Calculated properties

Crystal, Symmetry, Case, Method, Impurity formation energy for a Fermi level at the center of the band gap [eV]
orthorhombic NaZn2AlO4, Pmn21, Li_Zn, "the study of a defect (r2SCAN, against HSE06's band edges, with one trapped carrier's self-interaction removed)", 0.72
AlIrI2Br4, C2/c, Be on Al's site, "the study of a defect (r2SCAN+rVV10, against HSE06's band edges, with one trapped carrier's self-interaction removed)", 0.53
monoclinic Mg3B2N4, P2/c, Li_Mg, "the study of a defect (r2SCAN, against HSE06's band edges, with one trapped carrier's self-interaction removed)", 1.46
BePtBr6, P-1, Li on Be's site, "the study of a defect (r2SCAN+rVV10, against HSE06's band edges, with one trapped carrier's self-interaction removed)", 0.55
triclinic Cd2Zn2PSe2Br, P1, Li_Zn, "the study of a defect (r2SCAN+rVV10, against HSE06's band edges, with one trapped carrier's self-interaction removed)", 1.42
monoclinic ordered Hg0.5Zn0.5GeO3, C2/c, Ga_Ge, "the study of a defect (r2SCAN, against HSE06's band edges, with one trapped carrier's self-interaction removed)", 1.18
monoclinic Sc2Ge3Br12, Pm, Ga_Ge, "the study of a defect (r2SCAN+rVV10, against HSE06's band edges)", 0.92
tetragonal Rb2LaTi2O6F, I4/mmm, Al_Ti, "the study of a defect (r2SCAN, against HSE06's band edges)", 1.45
calcite-type ScBO3, R-3c, Be on B's site, "the study of a defect (r2SCAN, against HSE06's band edges, with one trapped carrier's self-interaction removed)", 0.52
alpha-Bi2O2(SeO3), Aem2, Pb on Bi's site, "the study of a defect (r2SCAN+rVV10, against HSE06's band edges)", 0.13
hexagonal Ba3Ca4H12Br2, P-6, Na_Ca, "the study of a defect (r2SCAN, against HSE06's band edges)", 1.25
orthorhombic K2S, Pnma, P_S, "the study of a defect (r2SCAN+rVV10, against HSE06's band edges)", 0.92